Simulation summary

LDA predicts that MgZr₃Co₂ [P4/mmm] has a net magnetic moment μ of 0.00 μB per atom.
PBEsol predicts that WPt₅ [Cmmm] has a K_0 of 293 GPa.
HSE06 gives Ga at the S position in Ag₂SO₃ [P2₁/c] (1 in 8) a theoretical largest spacing between adjacent energy levels near the Fermi level of 1.770 eV, a theoretical E_LUMO − E_HOMO of 0.651 eV, a total spin moment m_s of the cell of 0.999 μ_B and a largest atomic spin magnetic moment of 0.291 μ_B. As measured, undoped Ag2SO3 (P21/c) has an optical gap of 3.31 eV (powder, UV-vis diffuse reflectance).
r2SCAN+D3(BJ)-ATM predicts that a neutral missing Pt atom (next to 6 Al, 2 Pt, 2 Ta and 2 Ti) in TiTaPt₂Al₄ [Pmm2] (32-atom cell, from the pure elements) (remark: doubtful: it includes the strain energy of another functional's geometry) has an energy of formation of 3.06 eV.
HSE06 predicts that Ge at the Ga position (site 2 of 2) in Ga₂AlB₂P₅ [Cm] (1 in 10) has a substitution energy of 1.89 eV.
optB88-vdW gives Y at the Sc position in Mg₇Sc [Fm3̄m] (1 in 8) (remark: doubtful: it includes the strain energy of another functional's geometry) a substitution energy of -0.09 eV.
PBEsol gives Mg₂Pb₂TeSSe₂ [P1̄] a cell volume per atom of 25.0 Å^3/atom.
PET-OMAD-S (machine-learned potential) gives a neutral Ir-on-Sc antisite (next to 4 Ir, 4 Pd and 6 Sc) in Sc₄IrPd₃ [P4/mmm] (32-atom cell, from the pure elements) an energy of formation of 2.31 eV.
PBEsol predicts that Ta₄V₄FeCo₃ [P422] has an average DOS within approximately ±0.4 eV of the Fermi level of 1.160 states/eV per atom and an alloy formation enthalpy from the P4/nbm parent compounds TaVCo and TaVFe of -0.652 meV atom⁻¹.
r2SCAN predicts that Pt₆Ni₅P(010) [Immm] (10.4 Å film) has a surface energy per unit area of 2.15 J m⁻².
OFR2 gives a neutral N vacancy (site 2 of 6) in Hf3Zr4CN6 [P1] (28-atom cell) an average DOS within approximately ±0.4 eV of the Fermi level of 0.301 states/eV per atom.
r2SCAN+D3(BJ)-ATM+SOC gives I at the Se position (site 1 of 2) in Hf₅S₆Se₄ [C2/m] (1 in 12) (remark: doubtful: it includes the strain energy of another functional's geometry) a substitution energy of 0.56 eV.